formula & symmetry & method & ħω_p [eV] & rms band velocity at the Fermi level [×10⁵ m/s] & ρ0 × λ [×10⁻¹⁶ Ω m²] & smallest intraband plasma frequency [eV] & ωp,max [eV] & ρ × λ (best axis) [×10⁻¹⁶ Ω m²] \\
\hline
Ti2Fe3Sb2 & R3m & DFT-r2SCAN & 0.79 & 1.41 & 119 & 0.74 & 0.87 & 95.3 \\